Q: What does r²SCAN+rVV10 give for an O atom (bonded to C, and to Hf of the surface) of intact adsorbed acetic acid on hydroxyl-covered m-HfO2(-111) with terminal OH at 2.3/nm², bridging OH at 2.3/nm² and H2O at 2.3/nm² (surface concentration Γ = 0.76 nm⁻²) (remark: at best metastable, as a reacted form is lower)?
A: The bond length d(O-C) is 1.25 Å, the distance from adsorbate O to the bonded surface Hf atom is 2.26 Å and the perpendicular height above the outermost heavy atom of the adsorbate-free substrate is 0.3 Å.

Task: estimate the r²SCAN result for an In atom (bonded to 6 O; 3.38 Å from the defect) at interstitial H (charge -1; as a hydroxyl; nearest metals In at 2.4 Å, In at 2.7 Å, In at 2.8 Å, Ga at 2.9 Å and In at 3.4 Å) in a-In–Ga–Zn–O with cation ratio In:Ga:Zn = 10:1:1 (remark: not checked against measurements; a learned potential made the glass; the structure isn't a minimum in HSE06; it may ionize in a larger cell; metals trap two of the electrons, and in HSE06 such forms are almost never as stable as charge +1; includes a lasting rearrangement of the glass; without the cell's charged background, about 0.2 eV higher per unit of positive charge; with the core hole its sign may differ).
Answer: In 1s binding energy shift in the initial-state approximation, relative to the In mean in the pristine film 0.10 eV and initial-state indium 1s core-electron binding energy minus that of the same atom without the defect 0.12 eV

Task: estimate the HSE06 on r²SCAN geometries result for an O atom (bonded to 2 Ga and 2 Zn; 3.53 Å from the defect) at an O vacancy with one H 4.8 Å away (charge -1; as H on metal; the missing O was bonded to 1 In and 2 Zn; the metals nearest to the vacant site are In at 1.4 Å, Zn at 2.0 Å, Zn at 2.5 Å, Zn at 3.1 Å and Zn at 3.3 Å) in a-In–Ga–Zn–O with cation ratio In:Ga:Zn = 1:1:2 (remark: such values missed their lab check; a learned potential made the glass; metals trap two of the electrons, and in HSE06 such forms are almost never as stable as charge +1).
Answer: ¹⁷O quadrupolar coupling constant C_Q -1.48 MHz

Task: estimate the LDA result for HfO2, tetragonal, S.G. P42/nmc, cation sites 6.25% Sc and 3.12% Mo (relaxed lattice parameters and positions (zero stress), one Hf29Sc2MoO64 SQS, no configurational averaging) (remark: not checked against measurements).
Answer: mean electronic dielectric constant 5.32

Q: What does r²SCAN+rVV10 give for reconstructed α-cristobalite SiO2(101) bearing NH2, after adsorption of 0.6 HCl/nm² (1.63 nm² surface cell) (remark: the surface is metastable, as it has a lower form)?
A: The mean Bader charge before modification of surface N bonded to 1 H of the added atoms is -1.61 e and the ⟨q_Bader⟩ after modification, surface N coordinated by 1 added H is -1.46 e.

Task: estimate the r²SCAN result for an O atom (of a hydroxyl; neighbours Zn at 1.97 Å (which has 4 O), Zn at 1.97 Å (4 O), Zn at 2.10 Å (4 O); H at 0.986 Å; 0.99 Å from the defect) at interstitial H (charge +1; as a hydroxyl; nearest metals Zn at 2.4 Å, Zn at 2.5 Å, Zn at 2.6 Å, Ga at 2.9 Å and Zn at 3.2 Å) in a-In–Ga–Zn–O with cation ratio In:Ga:Zn = 2:1:3 (remark: not checked against measurements; a learned potential made the glass; includes a lasting rearrangement of the glass; without the cell's charged background, about 0.2 eV higher per unit of positive charge; with the core hole its sign may differ).
Answer: O 1s binding energy shift in the initial-state approximation, relative to the O mean in the pristine film 1.22 eV and initial-state oxygen 1s core-electron binding energy minus that of the same atom without the defect 1.18 eV

Q: What does r²SCAN+rVV10//rev-vdW-DF2 give for the bond-breaking step CH3OH* → CH3* + OH* on Mo(110) with a pre-adsorbed (Cp) layer of 2.3 nm⁻² (surface cell area 1.75 nm²) (remark: the same calculation in rev-vdW-DF2 missed its lab check on clean surfaces' barriers)?
A: The transition-state energy relative to the adsorbed reactant is 0.98 eV and the activation energy of the reverse reaction from the separately adsorbed products is 3.04 eV.

Q: What does r²SCAN with semicore states give for an In atom (bonded to 5 O at 2.13 to 2.20 Å) in amorphous In-Ga-O with In:Ga = 1:5 (pristine, quenched model 8) (remark: such values missed their lab check, which had only other elements; a learned potential made the glass)?
A: The ¹¹⁵In C_Q is 260 MHz.